C18H20Au2N8 in P-1 by r2SCAN+rVV10 => formation energy -0.01 eV atom⁻¹
monoclinic barium strontium technetium nitride (Ba2SrTc2N6) in C2/m by DFT-r2SCAN => formation energy -0.73 eV atom⁻¹
cubic thorium rhodium antimonide (ThRhSb) in F-43m by r2SCAN+rVV10 => formation energy -1.16 eV atom⁻¹
RbCo2O4 in Pmmn by r2SCAN+U => formation energy -1.32 eV atom⁻¹
rhombohedral intermetallic Cr3Co2Ga2 in R3m by DFT-r2SCAN => formation energy -0.04 eV atom⁻¹
monoclinic Al2 Cd1 S2 Se2 in C2 by DFT-r2SCAN => formation energy -1.06 eV atom⁻¹
monoclinic intermetallic Y4Sc3Pd2 in C2/m by DFT-r2SCAN => formation energy -0.36 eV atom⁻¹
Na2Cu2ThS4 in C2/m by DFT-r2SCAN => formation energy -1.33 eV atom⁻¹
tetragonal As1 Mn1 O6 Sr2 in I4/m by r2SCAN+U => formation energy -2.44 eV atom⁻¹
Sc5As2Te2 in Cmce by DFT-r2SCAN => formation energy -1.27 eV atom⁻¹
CuAu2ZnAl in P21/m by DFT-r2SCAN => formation energy -0.24 eV atom⁻¹
orthorhombic niobium nickel boride (NbNiB3) in Cmcm by DFT-r2SCAN => formation energy -0.54 eV atom⁻¹